Formula	Case	Theory	Remark	Result
wurtzite Zn0.67Mg0.33O with Be on 16.7% of the cation sites	stress-free, one quasi-random Zn24Mg16Be8O48 cell, uniform polarization reversal through the layered hexagonal structure	r²SCAN+rVV10	this method missed its lab check; real films switch at far lower fields	intrinsic coercive field from the path's steepest slope (forward) 15.8 MV/cm; intrinsic coercive field from the path's steepest slope (backward) 15.8 MV/cm
Ca-doped tetragonal (P42/nmc) ZrO2 with Ca on 3.12% of cation sites and compensating vacancies on 1.56% of O sites	epitaxially strained to the (111) plane of the polar phase at 0% biaxial strain, in its own lowest-energy orientation, single Zr31CaO63 SQS	DFT-LDA	the same calculation in r2SCAN+rVV10 missed its lab check	energy relative to the polar Pca21 film -1.6 meV per formula unit
formation of [In(C2H6O2)(H2O)5]³⁺ from [In(H2O)6]³⁺ and C2H6O2 in water with loss of H2O	ligand, in any protonation state: ethylene glycol	r²SCAN-D4/SMD//B3LYP-D4 with 12 explicit outer waters	the same calculation in ωB97M-V/SMD missed its lab check; the method's mean absolute error on like measurements is 1.9 log units; a species may have a lower form	log10 of the binding constant at 25 °C -1.1
acetic acid adsorbed on Si0.5Ge0.5(100), with OH on each dimer's Si and H on its Ge, on alternate sides of the row	coverage 0.82 per nm², reacted: 1 of its O on 1 Si, 1 of its C on 1 Ge, inserted into a surface bond, and in the surface 1 Ge-Si bond opened	ωB97M-V//r²SCAN+rVV10	not checked against measurements; one random arrangement of the alloy; other products may be lower	reactive adsorption energy from the gas (negative if exothermic) -1.22 eV
amorphous In-Ga-Zn-O (In:Ga:Zn = 2:1:1)	In atom (with a share of the trapped electrons; neighbours O at 2.03, 2.10 and 2.16 Å; nearest metal Zn at 2.67 Å; 1.83 Å from the defect) at an O vacancy (charge 0; the missing O was bonded to 3 In and 1 Zn; nearest metals Zn at 1.7 Å, In at 1.8 Å, In at 2.2 Å, In at 2.6 Å and Zn at 3.5 Å)	r2SCAN meta-GGA	such values missed their lab check, which had only other elements; a learned potential made the glass	quadrupole coupling C_Q of ¹¹⁵In -220 MHz; field-gradient asymmetry η 0.43
β-MoSi2	interstitial tungsten atom (W_{i})	HSE06 hybrid DFT	an unsure finite-size correction; a lower state may be missing; spin-orbit coupling matters here, and is left out; less sure for a partly filled d or f shell; a charge may not be stable; this method missed its lab check	transition level above valence band (+2/0) 0.26 eV; transition level below conduction band (+2/0) 0.28 eV
gas-phase reaction TaCl5(py) → TaCl5 + pyridine	py: pyridine	a collision-limit estimate on ωB97M-V//PBE0-D3(BJ)	not checked against measurements	log10 of an upper bound on the high-pressure rate constant in s⁻¹ (200 °C) 5.3; log10 of an upper bound on the high-pressure rate constant in s⁻¹ (300 °C) 7.7; log10 of an upper bound on the high-pressure rate constant in s⁻¹ (400 °C) 9.3
second transition state in the aqueous cleavage of the Si-O bond of SiF3-OSiH3 (a cluster model of SiO2) by OH⁻ with N(CH3)4⁺	3 further explicit waters, etchant at 1 mol/L, its parts already together, associative path; at this point: Si-O forms	ωB97M-V/SMD//B3LYP-D4	-	Si-O Wiberg bond order (bond to the leaving group) 0.62; intrinsic atomic orbital charge on the central Si 1.98 e; intrinsic atomic orbital charge on the leaving O -1.03 e; Si-O Wiberg bond order (forming bond) 0.04